MoSi2-type PdTi₂ (#139), Ir_{Ti} defect, 1 in every 18 substituted; r²SCAN+SOC; average DOS within approximately ±0.4 eV of the Fermi level 0.796 states/eV per atom
monoclinic lithium barium phosphate, Sb_{P} defect, 1 in every 6 substituted; DFT-PBEsol; substitution energy 5.92 eV